{"formula": "ordered Cd0.2Zn0.8S0.4Se0.6", "sg": "R3m", "xc": "PET-OMat-S (machine-learned potential)", "Voigt–Reuss–Hill shear modulus [GPa]": 25.64, "Young's modulus (Voigt–Reuss–Hill average) [GPa]": 66.85, "C11 [GPa]": 95.62, "C12 [GPa]": 38.50, "C13 [GPa]": 33.50, "C33 [GPa]": 108.5}
{"formula": "Al7P2As5", "sg": "I-4m2", "xc": "HSE06 hybrid DFT", "a [Å]": 3.977, "unit-cell edge length c [Å]": 39.32}
{"formula": "Fe5Si (11-20)", "sg": "P-3m1", "case": "3.9 Å film", "xc": "HSE06 hybrid DFT", "net magnetic moment μ [μB/atom]": 2.40}
{"formula": "Au2Cu2SnBi", "sg": "I4mm", "xc": "DFT (PBEsol)", "E_f [eV/atom]": -0.05}
{"formula": "Ag3Ta", "sg": "P4/mmm", "xc": "EAM (force field)", "V/N [Å³ per atom]": 17.7}
{"formula": "copper aluminum ditelluride", "sg": "I-42d", "case": "Ga incorporated on the Cu sublattice, 1 in 10", "xc": "PBEsol+D3(BJ)", "remark": "doubtful: it includes the strain energy of another functional's geometry", "substitutional energy [eV]": 1.41}
{"formula": "Co3Ru2 (100)", "sg": "C2/m", "case": "7.2 Å film", "xc": "r2SCAN+rVV10", "mean density of states in a window of roughly ±0.2 eV centred on E_F [states/eV per atom]": 0.892, "spin polarisation near the Fermi level [%]": -3.17, "largest atomic spin magnetic moment [μ_B]": 2.095}
{"formula": "GeSiCSn", "sg": "Cm", "case": "In substituting for Ge (site 1 of 3), 1 in 6", "xc": "mBEEF", "remark": "doubtful: it includes the strain energy of another functional's geometry", "substitutional energy [eV]": 1.48}
{"formula": "HfSr2S4 (100)", "sg": "Pbam", "case": "7.3 Å film", "xc": "optPBE-vdW", "computed lowest direct bandgap [eV]": 1.130}
{"formula": "ordered Sr0.5Ca0.5MoO4", "sg": "I-4", "xc": "DFT (PBEsol)", "effective mass of electrons [m_0]": 2.56}
{"formula": "ordered Ga0.5Al0.5Te0.5Se0.5", "sg": "P3m1", "case": "neutral Li in an interstitial position, 48-atom cell, from the pure elements", "xc": "optB88-vdW", "remark": "doubtful: it includes the strain energy of another functional's geometry", "defect formation enthalpy ΔH_f [eV]": -0.12}
{"formula": "VCuO3 (010)", "sg": "Cm", "case": "7.8 Å film", "xc": "DFT (PBEsol)", "mean nearest-neighbour (NN) spacing [Å]": 1.724, "z_max − z_min of the slab's atomic positions [Å]": 6.952, "shortest interatomic contact [Å]": 1.651}
{"formula": "Ti4Hf4C5", "sg": "R3m", "case": "Cl incorporated on the C sublattice (site 3 of 3), 1 in 10", "xc": "PET-MAD-S 1.6 (machine-learned potential)", "substitutional energy [eV]": 0.55}
{"formula": "Mo5Nb2Ta (100)", "sg": "I4/mmm", "case": "6.7 Å film", "xc": "r2SCAN+SOC", "WF [eV]": 4.66}
{"formula": "SnPd5Mg6", "sg": "C2/m", "case": "neutral Pd vacancy (site 3 of 3), 24-atom cell", "xc": "DFT (PBEsol)", "mean density of states in a window of roughly ±0.4 eV centred on E_F [states/eV per atom]": 0.348}
{"formula": "WMo3", "sg": "Fm-3m", "case": "(110) surface, 6.7 Å film", "xc": "r2SCAN meta-GGA", "WF [eV]": 4.69}